Ca$_3$NdTbTe$_3$Se$_2$ (R3m, #160) | r2SCAN | ρ$_{calc}$ 5.48 g/cm3 | energy relative to competing phases 41 meV/atom | D(E$_F$) 0.23 per eV per atom
wolframite-type ScNbO4 (P2/c) | r2SCAN | ρ$_{calc}$ 4.80 g/cm3 | cohesive energy 7.00 eV/atom